Calculated properties

germanium, complex of N at a substitutional site and interstitial O (N_Ge–O_i), net spin 0 μB at charge +1 and 1 μB at charge 0 by HSE06 (remark: such energies were too low in their lab check) → vertical transition energy for radiative electron capture, initial charge state +1 0.36 eV, vertical excitation energy from the VBM to the defect level, initial charge state +1 0.43 eV
m-hafnium oxide, complex of a substitutional Sn impurity at the Hf site and interstitial Li (Sn_Hf–Li_i), net spin 1 μB at charge 0 and 0 μB at charge -1, in a metastable form at charge 0 by DD-r2SCAN (remark: one charge is never the lowest (negative U); such values missed their lab check) → vertical transition energy for radiative electron capture, initial charge state 0 0.83 eV, vertical electron photoionization energy of the defect in charge state -1 3.26 eV
quartz (silica) (space group P3_221, trigonal), oxygen divacancy (VO–VO), net spin 1 μB at charge +3 and 0 μB at charge +2, in a metastable form at charge +2 by r2SCAN (remark: one charge is never the lowest (negative U); an unsure charge correction; such energies were too low in their lab check) → vertical transition energy for radiative electron capture, initial charge state +3 2.78 eV, vertical excitation energy from the VBM to the defect level, initial charge state +3 3.83 eV
silicon, complex of Zn at a substitutional site and interstitial C (Zn_Si–C_i), net spin 0 μB at charge 0 and 1 μB at charge -1, in a metastable form at charge 0 by HISS (remark: the same atoms are lower as another defect; such values missed their lab check) → vertical transition energy for radiative electron capture, initial charge state 0 0.72 eV, vertical electron photoionization energy of the defect in charge state -1 0.87 eV, classical (Franck-Condon) emission energy for radiative hole capture at charge -1 0.55 eV, vertical excitation energy from the VBM to the defect level, initial charge state 0 0.71 eV
α-Al2O3 (space group R-3c), Si on Al's site next to interstitial H, net spin 1 μB at charge +1 and 0 μB at charge 0, in a metastable form at charge +1 by r2SCAN (remark: one charge is never the lowest (negative U); such energies were too low in their lab check) → vertical transition energy for radiative electron capture, initial charge state +1 1.11 eV, vertical electron photoionization energy of the defect in charge state 0 5.88 eV, classical (Franck-Condon) emission energy for radiative hole capture at charge 0 1.27 eV, vertical excitation energy from the VBM to the defect level, initial charge state +1 6.04 eV
rutile (titanium dioxide), substitutional Au impurity at the Ti site (AuTi), net spin 1 μB at charge -2 and 0 μB at charge -3, in a metastable form at charge -2 by HISS (remark: depends on the cell's size; the host also self-traps holes; a lower state was found; such values missed their lab check) → classical (Franck-Condon) emission energy for radiative hole capture at charge -3 2.41 eV, vertical excitation energy from the VBM to the defect level, initial charge state -2 4.07 eV
zinc blende silicon carbide, substitutional Ag impurity at the Si site (AgSi), net spin 2 μB at charge -1 and 1 μB at charge -2 by HISS (remark: the spin is unsure; such values missed their lab check) → vertical transition energy for radiative electron capture, initial charge state -1 0.09 eV, vertical electron photoionization energy of the defect in charge state -2 0.68 eV, classical (Franck-Condon) emission energy for radiative hole capture at charge -2 2.07 eV, vertical excitation energy from the VBM to the defect level, initial charge state -1 2.67 eV
gallium nitride, complex of a substitutional Cd impurity at the Ga site and a substitutional Cd impurity at the Ga site (CdGa–CdGa), net spin 1 μB at charge -1 and 0 μB at charge -2 by DD-r2SCAN (remark: the pair isn't bound at some charges; such values missed their lab check) → vertical transition energy for radiative electron capture, initial charge state -1 1.64 eV, vertical electron photoionization energy of the defect in charge state -2 2.50 eV, classical (Franck-Condon) emission energy for radiative hole capture at charge -2 1.19 eV, vertical excitation energy from the VBM to the defect level, initial charge state -1 2.05 eV
aluminum nitride, substitutional Li impurity at the Al site (LiAl), net spin 2 μB at charge 0 and 1 μB at charge -1 by r2SCAN (remark: such energies were too low in their lab check) → vertical transition energy for radiative electron capture, initial charge state 0 3.75 eV, vertical electron photoionization energy of the defect in charge state -1 4.71 eV, classical (Franck-Condon) emission energy for radiative hole capture at charge -1 0.20 eV, vertical excitation energy from the VBM to the defect level, initial charge state 0 1.16 eV
A-lanthanum oxide, substitutional C impurity at the O site (CO), net spin 0 μB at charge +6 and 1 μB at charge +5, in a metastable form at charge +5 by HSE06 (remark: it has rearranged away from the named sites; one charge is never the lowest (negative U); an unsure charge correction; such energies were too low in their lab check) → vertical transition energy for radiative electron capture, initial charge state +6 0.63 eV, vertical electron photoionization energy of the defect in charge state +5 2.93 eV
ordered Hf0.5Zr0.5O2 (space group Pc, monoclinic), complex of a substitutional Y impurity at the Zr site and a vacancy on the O sublattice (YZr–VO), on the O site with 1 Hf + 2 Zr neighbours at a mean 2.11 Å, net spin 1 μB at charge -2 and 0 μB at charge -3 by DD-r2SCAN (remark: one charge is never the lowest (negative U); the pair isn't bound at some charges; the host also self-traps holes; such values missed their lab check) → classical (Franck-Condon) emission energy for radiative hole capture at charge -3 4.76 eV
sinoite (disilicon dinitride oxide), substitutional Bi impurity at the Si site (BiSi), net spin 1 μB at charge 0 and 0 μB at charge -1 by HISS (remark: such values missed their lab check) → vertical transition energy for radiative electron capture, initial charge state 0 3.23 eV, vertical electron photoionization energy of the defect in charge state -1 5.64 eV, classical (Franck-Condon) emission energy for radiative hole capture at charge -1 1.79 eV, vertical excitation energy from the VBM to the defect level, initial charge state 0 4.20 eV
cubic diamond (carbon), S at a substitutional site (SC), net spin 0 μB at charge +2 and 1 μB at charge +1 by HISS (remark: such values missed their lab check) → vertical transition energy for radiative electron capture, initial charge state +2 2.68 eV, vertical electron photoionization energy of the defect in charge state +1 3.72 eV, classical (Franck-Condon) emission energy for radiative hole capture at charge +1 2.30 eV, vertical excitation energy from the VBM to the defect level, initial charge state +2 3.34 eV
β-Si3N4 (space group P63/m), Mg on Si's site next to Si on N's site, on the N site with 3 Si neighbours at a mean 1.73 Å, net spin 1 μB at charge 0 and 0 μB at charge -1, in a metastable form at charge -1 by HISS (remark: such values missed their lab check) → vertical transition energy for radiative electron capture, initial charge state 0 1.27 eV, vertical electron photoionization energy of the defect in charge state -1 3.12 eV, classical (Franck-Condon) emission energy for radiative hole capture at charge -1 3.51 eV, vertical excitation energy from the VBM to the defect level, initial charge state 0 5.35 eV
zinc blende Si0.5Ge0.5, complex of a substitutional P impurity at the Ge site and a vacancy on the Ge sublattice (PGe–VGe), an ordered alloy, net spin 1 μB at charge 0 and 0 μB at charge -1 by HISS (remark: the same atoms are lower as another defect; it has rearranged away from the named sites; a lower electronic state was found; such values missed their lab check) → vertical transition energy for radiative electron capture, initial charge state 0 0.27 eV, vertical electron photoionization energy of the defect in charge state -1 0.97 eV, classical (Franck-Condon) emission energy for radiative hole capture at charge -1 0.39 eV, vertical excitation energy from the VBM to the defect level, initial charge state 0 1.08 eV
magnesium oxide, substitutional Cd impurity at the Mg site (CdMg), net spin 1 μB at charge +1 and 0 μB at charge 0 by HSE06 (remark: such energies were too low in their lab check) → vertical transition energy for radiative electron capture, initial charge state +1 5.34 eV, vertical excitation energy from the VBM to the defect level, initial charge state +1 1.20 eV
rutile tin dioxide, substitutional Si impurity at the Sn site (SiSn), net spin 1 μB at charge +1 and 0 μB at charge 0 by HISS (remark: such values missed their lab check) → vertical transition energy for radiative electron capture, initial charge state +1 1.36 eV, vertical excitation energy from the VBM to the defect level, initial charge state +1 2.69 eV
hafnium silicate (space group I4_1/amd, tetragonal), substitutional B impurity at the Si site (BSi), net spin 2 μB at charge +1 and 1 μB at charge 0 by HSE06 (remark: the same atoms are lower as another defect; such energies were too low in their lab check) → vertical transition energy for radiative electron capture, initial charge state +1 5.35 eV, vertical excitation energy from the VBM to the defect level, initial charge state +1 1.90 eV
gallium phosphide, interstitial P (P_i), net spin 0 μB at charge +1 and 1 μB at charge 0, in a metastable form at charge +1 by r2SCAN (remark: such energies were too low in their lab check) → vertical transition energy for radiative electron capture, initial charge state +1 1.44 eV, vertical excitation energy from the VBM to the defect level, initial charge state +1 0.41 eV
gallium arsenide, interstitial W (W_i), net spin 3 μB at charge +3 and 2 μB at charge +2 by HSE06 (remark: such energies were too low in their lab check) → vertical transition energy for radiative electron capture, initial charge state +3 1.17 eV, vertical excitation energy from the VBM to the defect level, initial charge state +3 0.18 eV
bixbyite indium oxide (space group Ia-3, cubic), complex of a substitutional N impurity at the O site and a vacancy on the O sublattice (NO–VO), net spin 1 μB at charge +2 and 0 μB at charge +1, in a metastable form at charge +2 by DD-r2SCAN (remark: one charge is never the lowest (negative U); the host also self-traps holes; such values missed their lab check) → classical (Franck-Condon) emission energy for radiative hole capture at charge +1 0.49 eV, vertical excitation energy from the VBM to the defect level, initial charge state +2 2.69 eV
aluminum arsenide, interstitial H (H_i), net spin 1 μB at charge 0 and 0 μB at charge -1 by r2SCAN (remark: one charge is never the lowest (negative U); such energies were too low in their lab check) → vertical transition energy for radiative electron capture, initial charge state 0 0.66 eV, vertical excitation energy from the VBM to the defect level, initial charge state 0 1.15 eV
ZrSiO4 (space group I41/amd), F on O's site, net spin 1 μB at charge 0 and 0 μB at charge -1, in a metastable form at charge 0 by HSE06 (remark: one charge is never the lowest (negative U); such energies were too low in their lab check) → vertical transition energy for radiative electron capture, initial charge state 0 0.12 eV, vertical electron photoionization energy of the defect in charge state -1 3.61 eV, classical (Franck-Condon) emission energy for radiative hole capture at charge -1 2.85 eV, vertical excitation energy from the VBM to the defect level, initial charge state 0 6.34 eV
zinc blende boron nitride, substitutional Mn impurity at the B site (MnB), net spin 1 μB at charge +1 and 2 μB at charge 0, in a metastable form at charge 0 by DD-r2SCAN (remark: a lower electronic state was found; such values missed their lab check) → vertical transition energy for radiative electron capture, initial charge state +1 3.46 eV, vertical electron photoionization energy of the defect in charge state 0 4.89 eV, classical (Franck-Condon) emission energy for radiative hole capture at charge 0 1.79 eV, vertical excitation energy from the VBM to the defect level, initial charge state +1 3.21 eV